Computed values

## a-InGaZnO4 model prepared by cooling at 3 K/ps, Ga atom (bonded to 4 O at 1.81 to 1.95 Å), quenched sample no. 3, free of defects
HSE06 on r2SCAN geometries results
remark: such values missed their lab check; a learned potential made the glass
quadrupole coupling C_Q of ⁷¹Ga: 17.8 MHz